formula	space group	functional	result
LiMgSb	P4/nmm	PBEsol	c$_{33}$ 71.41 GPa; c$_{44}$ 32.30 GPa
MoOS	#129	PBE+D3(BJ)	c$_{33}$ 75.21 GPa; c$_{44}$ 4.28 GPa
TaVN	#129	PBEsol	c$_{33}$ 497.7 GPa; c$_{44}$ 131.0 GPa; directionally averaged bare plasma frequency 5.113 eV; intraband plasma frequency ω$_{p}$ (E ∥ ab) 5.800 eV; Drude plasma energy ħω_p along the c axis 3.341 eV; orientation-averaged ρλ product 10.79 10⁻¹⁶ Ω m²
wurtzite AlSb	#186	LDA	c$_{33}$ 117.4 GPa; c$_{44}$ 24.10 GPa